DFT results

crystal  space group  case  theory  remark  result
zircon-type ZrSiO$_4$  -  vacant Si site ($\mathrm{Va_{Si}}$), charge 0, spin 1, about C1 symmetry, nucleus: Zr with 8 O at 2.03 to 2.46 Å, 3.39 Å from the atom with the most spin  PBEsol on HSE06 geometries  a lower, rearranged state exists; the state is in doubt; the isotropic part lacks core polarization  Zr-91 spin-dipolar hyperfine constant A$_{dip}$ (A∥ = A$_{iso}$ + 2A_dip) -1.69 MHz
cubic boron arsenide  No. 216  interstitial Sb ($\mathrm{Sb_{i}}$), most stable configuration on the diffusion path  PBEsol  not checked against measurements  min eig(P$_{ij}$), elastic dipole tensor, q = +1, E$_F$ − E$_{VBM}$ = 0 (positive for expansion) 25.0 eV; second-largest principal value of the elastic dipole tensor P$_{ij}$ at q = +1 with the Fermi level at the valence band edge (positive sign for expansion) 29.6 eV; most positive principal value of the elastic dipole tensor for charge state +1, Fermi level pinned at the VBM (positive for an expansive defect) 46.7 eV